First-principles data

At the MACE-MPA-0 (machine-learned potential) level, W substituting for Mo in MoN [P3m1] (1 in 18) shows a substitution energy of 0.26 eV.